Calculated properties

hybrid DFT (HSE06) predicts that ZrInCuSe2S (space group No. 62) has a computed bandgap energy of 0.74 eV.